Q: What does DFT-LDA give for PbGe13 (lead germanide) [I-4m2]?
A: The theoretical band gap Eg is 0.00 eV.